Formula; Space group; Case; Theory; Theoretical band gap [eV]
MnFe2SiGe; P2/m, #10; -; HSE06; 0.0
CClF3; Cmc21; -; HSE12; 9.2
C11H12FIN4O3; P1, #1; P = 0.5 GPa; vdW-DF3-opt1; 2.8
LiYTi2O6; R3, #146; uniaxial strain ∥ [11-20]: +1%, transverse dimensions constant; r2SCAN; 3.5
Ga4AlN2P3; R3m; at 10 GPa; HSE06; 0.0
BaSrHfS4; I4mm, #107; -; HSE06; 1.5
AlGaSnBi2; I-4m2; -; PBEsol; 0.0
TaW3Se8; P-6m2; -1% uniaxial strain along [11-20]; rev-vdW-DF2; 0.0
RhCuAl6; P-6m2; -; LDA; 0.0
CuReO4; I41cd; -; HSE06; 3.0
GeFBr; C2/m, #12; -; DD-PBE0; 4.1
Ag2GeSTe2; Cmc21, #36; uniaxial strain ε = -1.6% along [100]; HSE06; 0.6